{"compound": "W3S2Se2Te2", "space_group": "P3m1", "system": "(0001) biaxial strain, ε = -3%", "method": "r2SCAN+D3(BJ)", "strain energy per atom [meV atom⁻¹]": 30.38, "mean in-plane stress σ∥ (positive = tensile) [GPa]": -7.814}
{"compound": "6H-ZnS", "space_group": "P6_3mc", "system": "(10-10) biaxial strain, ε = +2%", "method": "PET-OMat-S (machine-learned potential)", "strain energy per atom [meV atom⁻¹]": 6.467, "mean in-plane stress σ∥ (positive = tensile) [GPa]": 2.519}
{"compound": "C6H6N4O2", "space_group": "P-1", "system": "(001) biaxial strain, ε = -3%", "method": "r2SCAN+D3(BJ)", "strain energy per atom [meV atom⁻¹]": 1.612, "mean in-plane stress σ∥ (positive = tensile) [GPa]": -0.988}
{"compound": "ordered PbSe0.5S0.5", "space_group": "P4/mmm", "system": "shear strain of +1.5% between the [001] and [110] directions", "method": "PET-OMAD-S (machine-learned potential)", "strain energy per atom [meV atom⁻¹]": 0.216, "shear stress τ [GPa]": 0.170}